Calculated properties

HSE06 predicts that Cs2RhBr2F4 (I4/mmm) has a largest sphere-integrated Rh moment magnitude of 0.65 Bohr magnetons. r²SCAN+rVV10 gives Ba2CePaP4 (P2/m) a density of states at the Fermi level of 0.50 per eV per atom. r2SCAN gives the Ca-Au compound CaAu7 (Fm-3m) an average Bader charge of Ca of 1.41 e and an average Bader charge of Au of -0.20 e. HSE06 predicts that Pt2Cm2O7 (Fd-3m) has a calculated band gap Eg of 2.50 eV.